Calculated properties

DD-PBE0 on HSE06 geometries gives a scandium-on-hafnium substitution next to a hydrogen interstitial defect in monoclinic HfO2 in P21/c (charge -1, spin 1/2, about C1 symmetry, nucleus: Sc with 7 O at 2.10 to 2.23 Å and 1 H at 2.38 Å, part of the defect, 4.14 Å from the atom with the most spin) (remark: this charge is never the stable one) an atomic spin population (Voronoi partitioning) of 0.011 electrons.
r²SCAN on HSE06 geometries predicts that Ag on Si's site in 3C-SiC in F-43m (3C polytype, charge +1, spin 1, about C3v symmetry, nucleus: Ag with 4 C at 2.13 to 2.14 Å, part of the defect, 2.13 Å from the atom with the most spin) has an atomic spin population (Voronoi partitioning) of 0.281 electrons.